DFT results

OsHf in Pm-3m, no. 221 by GGA-PBEsol -> phonon-limited resistivity at 300 K along the best direction 3.67 μΩ cm, ratio of the highest to the lowest resistivity by direction 1.00, phonon-limited resistivity at 77 K by Ziman's formula 0.54 μΩ cm, rise of the phonon-limited resistivity with temperature at 300 K 0.36 % per K, Drude lifetime of the electrons at 300 K 65.0 fs, plasma energy in PBEsol 4.53 eV
SnTiS2 in R-3m, no. 166 by GGA-PBEsol -> phonon-limited resistivity at 300 K along the best direction 27.81 μΩ cm, ratio of the highest to the lowest resistivity by direction 1.39, phonon-limited resistivity at 77 K by Ziman's formula 5.60 μΩ cm, rise of the phonon-limited resistivity with temperature at 300 K 0.36 % per K, Drude lifetime of the electrons at 300 K 5.7 fs, plasma energy in PBEsol 5.30 eV
NiPo in P63/mmc by r²SCAN -> phonon-limited resistivity at 300 K along the best direction 11.62 μΩ cm
ZnTi3B4 in P-6m2, no. 187 by GGA-PBEsol -> phonon-limited resistivity at 300 K along the best direction 18.66 μΩ cm, ratio of the highest to the lowest resistivity by direction 6.65, phonon-limited resistivity at 77 K by Ziman's formula 4.37 μΩ cm, rise of the phonon-limited resistivity with temperature at 300 K 0.38 % per K, Drude lifetime of the electrons at 300 K 13.1 fs, plasma energy in PBEsol 3.79 eV
Ga2Ti in Cmmm, no. 65 by r²SCAN -> phonon-limited resistivity at 300 K along the best direction 17.38 μΩ cm, ratio of the highest to the lowest resistivity by direction 1.70, phonon-limited resistivity at 77 K by Ziman's formula in r2SCAN 2.57 μΩ cm, rise of the phonon-limited resistivity with temperature at 300 K in r2SCAN 0.378 % per K, Drude lifetime of the electrons at 300 K in r2SCAN 16.1 fs, plasma energy in r2SCAN 3.82 eV
PdLi2H2 in I4/mmm, no. 139 by r²SCAN -> phonon-limited resistivity at 300 K along the best direction 7.42 μΩ cm
L12 Ir3Nb by GGA-PBEsol -> phonon-limited resistivity at 300 K along the best direction 7.62 μΩ cm, ratio of the highest to the lowest resistivity by direction 1.00, resistivity at 300 K of a square wire 8 nm wide 22.3 μΩ cm
1T-TiTe2 in P-3m1, no. 164 by GGA-PBEsol -> phonon-limited resistivity at 300 K along the best direction 35.70 μΩ cm, ratio of the highest to the lowest resistivity by direction 1.87, phonon-limited resistivity at 77 K by Ziman's formula 6.78 μΩ cm, rise of the phonon-limited resistivity with temperature at 300 K 0.36 % per K, Drude lifetime of the electrons at 300 K 9.5 fs, plasma energy in PBEsol 3.49 eV
Bi2Ti2CsN in P4/mmm, no. 123 by GGA-PBEsol -> phonon-limited resistivity at 300 K along the best direction 110.96 μΩ cm, ratio of the highest to the lowest resistivity by direction 3.95, phonon-limited resistivity at 77 K by Ziman's formula 28.01 μΩ cm, rise of the phonon-limited resistivity with temperature at 300 K 0.36 % per K, Drude lifetime of the electrons at 300 K 8.6 fs, plasma energy in PBEsol 1.96 eV
ZrSiSe in P4/nmm, no. 129 by GGA-PBEsol -> phonon-limited resistivity at 300 K along the best direction 15.18 μΩ cm, ratio of the highest to the lowest resistivity by direction 3.48, resistivity at 300 K of a square wire 8 nm wide 66.4 μΩ cm
NiLi2H4 in I4/mmm, no. 139 by GGA-PBEsol -> phonon-limited resistivity at 300 K along the best direction 6.72 μΩ cm, ratio of the highest to the lowest resistivity by direction 2.14, phonon-limited resistivity at 77 K by Ziman's formula 0.43 μΩ cm, rise of the phonon-limited resistivity with temperature at 300 K 0.59 % per K, Drude lifetime of the electrons at 300 K 25.9 fs, plasma energy in PBEsol 4.81 eV
AlB2-type HfB2 in P6/mmm, no. 191 by GGA-PBEsol -> phonon-limited resistivity at 300 K along the best direction 4.50 μΩ cm, ratio of the highest to the lowest resistivity by direction 1.25, resistivity at 300 K of a square wire 8 nm wide 27.1 μΩ cm
RhHg2 in P4/mmm by GGA-PBEsol -> phonon-limited resistivity at 300 K along the best direction 4.36 μΩ cm, ratio of the highest to the lowest resistivity by direction 1.72, phonon-limited resistivity at 77 K by Ziman's formula 1.04 μΩ cm, rise of the phonon-limited resistivity with temperature at 300 K 0.35 % per K, Drude lifetime of the electrons at 300 K 33.6 fs, plasma energy in PBEsol 5.36 eV
AgPt in P63/mmc, no. 194 by GGA-PBEsol -> phonon-limited resistivity at 300 K along the best direction 4.07 μΩ cm, ratio of the highest to the lowest resistivity by direction 1.12, Drude lifetime of the electrons at 300 K 24.2 fs, plasma energy in PBEsol 6.92 eV, resistivity at 300 K of a square wire 8 nm wide 9.9 μΩ cm
LaBi in Fm-3m by GGA-PBEsol -> phonon-limited resistivity at 300 K along the best direction 39.22 μΩ cm, ratio of the highest to the lowest resistivity by direction 1.00, phonon-limited resistivity at 77 K by Ziman's formula 7.87 μΩ cm, rise of the phonon-limited resistivity with temperature at 300 K 0.35 % per K, Drude lifetime of the electrons at 300 K 46.8 fs, plasma energy in PBEsol 1.63 eV
Zn3Au2K in P6/mmm, no. 191 by GGA-PBEsol -> phonon-limited resistivity at 300 K along the best direction 6.50 μΩ cm, ratio of the highest to the lowest resistivity by direction 4.84, phonon-limited resistivity at 77 K by Ziman's formula 3.05 μΩ cm, rise of the phonon-limited resistivity with temperature at 300 K 0.34 % per K, Drude lifetime of the electrons at 300 K 10.5 fs, plasma energy in PBEsol 5.82 eV